Computed values

Compound	Symmetry	Case	Method	Remark	Result
the aqueous reaction HF + Sn(OH)3(OGa(OH)2(H2O)) → Ga(OH)3(H2O) + SnF(OH)3	-	undissociated molecules at 1 mol/L in pure water, no explicit solvent	ωB97M-V/SMD//B3LYP-D4	checked against only a few measurements; the continuum hydrates HF too weakly	reaction Gibbs energy ΔrG at 25 °C -26.7 kJ/mol; electronic energy difference ΔEel (products minus reactants) -3.4 kJ/mol
interstitial H at the Σ3 (112)[1-10] STGB in CsCl-structured RuAl	-	2.29 solute atoms per nm²	LAK + Landauer transport	the same calculation in r2SCAN missed its lab check on pure metals' clean boundaries	segregation-induced change in GB specific resistance -0.039 fΩ m²; RA product 0.658 fΩ m²; mean electron reflectivity 47.3 %; ballistic Landauer conductance per unit area 0.7186 ×10¹⁵ S/m²
Mo adatom on Ag(111)	-	unreacted with the surface	r²SCAN+rVV10	this method missed its lab check	adatom binding energy Eb, free-atom reference (positive = bound) 1.94 eV
interstitial F in amorphous In-Ga oxide (In:Ga = 2:1)	-	at a site where it rests at charge -1 as a fluoride ion, with F bonded to In at 2.25 Å, In at 2.25 Å, In at 2.42 Å, Fermi level at the conduction band minimum, against ½F2	HSE06 (relaxed in HSE06)	a learned potential made the glass; not checked against measurements; one site in one model; the glass itself moved as HSE06 relaxed it	formation energy in charge state -1 -2.92 eV
dimerized Si(100)-(2×1), θ(H) = 1 ML, one H on every dimer atom	-	reaction Si-H* + CoCp2 → Si-Co(C5H5)* + CpH (ligand exchange on a hydrogen-ended surface), 1.18 nm² cell	RPBE//r²SCAN+rVV10	not checked against measurements	reactant adsorption energy (negative if bound) 0.27 eV; energy change from the separated reactants to the separated products, at the energetically preferred site found 0.82 eV; energy change from separated reactants to products still adsorbed on the surface 1.39 eV
an isolated pair of neutral Ne and La atoms	-	lowest electronic state found, spin-unrestricted	scalar-relativistic ωB97M-V	unlike r2SCAN's	excess of α over β electrons at an interatomic distance of 0.5 Å 1; excess of α over β electrons at an interatomic distance of 2.8 Å 1; excess of α over β electrons at an interatomic distance of 3 Å 1
beta-Ga2O3	C2/m	P on O's site, charge 0, spin 1/2, on the O site with 3 Ga at a mean 1.91 Å, about Cs symmetry, nucleus: Ga with 6 O at 1.94 to 2.08 Å, 4.51 Å from the atom with the most spin, mean of 2 alike	HSE06 hybrid DFT	this charge is never the stable one; the isotropic part lacks core polarization	gallium-69 contact hyperfine constant 18.2 MHz; ⁶⁹Ga anisotropic hyperfine parameter b (A∥ = a + 2b) 1.83 MHz
gas-phase reaction HfCpCl3 + cyclo[CH2SiH2CH2SiH2] → Hf(CH2SiH2CH2SiH2(cyclo[CHCHCHCHCH]))Cl3	-	second reactant: a molecular model of a carbosilane ring of two Si; surface modeled: a low-k organosilicate	PW6B95-D3(BJ)//ωB97X-D3(BJ)	not checked against measurements; another of the model's groups binds in the highest saddle, which may lie too low	H(TS) − H(separated reactants) at 298 K on the singlet (S = 0) surface 194.5 kJ/mol
aqueous conversion of [Ce(C3H3O4)(OH)(H2O)6]²⁺ (square antiprismatic, singlet, ligand bound by 1 carboxyl O, protonated at carboxyl O) to [Ce(C3H3O4)(OH)(H2O)6]²⁺ (tricapped trigonal prismatic, singlet, ligand bound by 2 carboxyl O, protonated at carboxyl O)	-	ligand, in any protonation state: malonate	r²SCAN-D4/SMD//B3LYP-D4 with no outer waters	not checked against measurements	standard-state Gibbs free energy change (25 °C) 2.6 kJ/mol
reaction Mo(EtCp)2* + O* → Mo(cyclo[C(CH2CH2)CHCHCHCH])(EtCp)* + OH* on Mo(110)	-	-	rev-vdW-DF2	this method missed its lab check	reaction barrier referenced to the separately adsorbed reactants 1.53 eV
gaseous SiFBrI2	-	name: bromofluorodiiodosilane	binary-encounter-Bethe (BEB) theory on Hartree-Fock orbitals with an ωB97M-V threshold	not checked against measurements	electron-impact ionization rate constant (Maxwellian EEDF, Te = 2 eV) 5.5e-16 m³/s; electron-impact ionization rate constant (Maxwellian EEDF, Te = 3 eV) 4.5e-15 m³/s; electron-impact ionization rate constant (Maxwellian EEDF, Te = 5 eV) 2.8e-14 m³/s; electron-impact ionization rate constant (Maxwellian EEDF, Te = 10 eV) 1.3e-13 m³/s
α-cristobalite SiO2(101) with 4.9 single silanols per nm²	-	etch step (*O)GeF3 + H2O(g) → *OH + GeF3(OH)(g) (H2O breaking the last Ge-O back bond; once the site has reacted with 2 HF; Ge in place of the reacting Si atom; the site also has a dative bond to *OH), 1.63 nm² cell	rev-vdW-DF2//r²SCAN+rVV10	r2SCAN+rVV10 missed its lab check on barriers	activation barrier relative to the adsorbed reactants 0.98 eV; transition-state energy relative to the separated reactants 0.16 eV; reverse barrier from the adsorbed products 0.82 eV; overall activation energy (maximum energy rise from any state to any later state, desorption included) 0.98 eV